First-principles data

rhombohedral Sr4RhAg3 (R-3m, rhombohedral) by PET-OMat-S (machine-learned potential) -> mean atomic volume 28.7 Å³ per atom